{"compound": "(010)-oriented double perovskite La2ZnPtO6 surface", "system": "11.4 Å film", "method": "HSE06", "ionization energy [eV]": 6.22}
{"compound": "Y2VAsO8", "space_group": "I-4", "method": "r2SCAN", "elastic Debye temperature [K]": 542.1}